At the r²SCAN+rVV10 level, Ho2NBrCl2 (C2/m) shows a ΔEf of -2.4 eV atom⁻¹.
At the DFT (r2SCAN) level, CrMnFe (P3m1) shows a volume per atom of 12 Å^3/atom.
At the r²SCAN+rVV10 level, Tl3PrDy2Te6 (C2/m) shows an energy separation between the two highest valence bands of 0.90 eV.
At the r²SCAN+U level, Cs3Ag2PuCl8 (C2/m) shows a Vzz at the Ag nucleus of -11.2 ×10²¹ V/m² and an EFG asymmetry parameter η at the Ag site of 0.15.
At the r²SCAN+U+rVV10 level, Na2Mn3Br6Cl2 (R-3m) shows a volume per atom of 27 Å^3/atom.
According to DFT (r2SCAN), Zr2AuAl2 (P4/mbm) has a shear modulus of elasticity of 85.4 GPa, a Young modulus of 209 GPa, a Poisson's ratio ν of 0.23, a crystallographic density Dx of 7.66 g/cc, a bulk modulus B of 126 GPa and a universal elastic anisotropy index of 0.27.
At the r²SCAN shifted to the HSE06 gap level, Rb5TlF6 (C2/m) shows a photon energy at which the direct absorption coefficient reaches 1 μm⁻¹ of 6.17 eV, a calculated absorption threshold measured from the band-gap energy of 0.03 eV, a photon energy at which the direct absorption coefficient reaches 10 μm⁻¹ of 6.27 eV, an α at 589 nm (direct transitions only) of 0.00 per μm and an ideal solar cell efficiency for a 0.5 μm thick absorber with direct absorption only of 0.0 %.
At the DFT (r2SCAN) level, MgTi3N (Pm-3m) shows a bulk modulus of 149 GPa.